First-principles data

Compound, Functional, Work of interfacial separation [J/m²], Shortest interatomic distance across the interface [Å], Interface dipole Δ [eV]
P-3m1 CaO2H2(0001) on F-43m GaN(110), r²SCAN+rVV10, 1.12, 1.59, -3.40